First-principles data

At the r2SCAN level, the (110) face of AcGaSi [P213, #198] shows a surface energy of 0.9 J/m2.
According to PBEsol, Si: silicon with 1 C, 2 N and 1 H added, and 1 Si removed, in charge state +1, structure 1c89d8 has an energy from the start of -0.59 eV.